When the (10-10) surface of Cd6S3TeSe2 [P31m] (19.5 Å film) is calculated with DFT-PBE, the CBM depth below vacuum is 4.6 eV.

We ran DFT (LDA) on RuCoAl₂ [#166] and found that its DOS near E_F (about ±0.4 eV) is 0.684 states/eV per atom.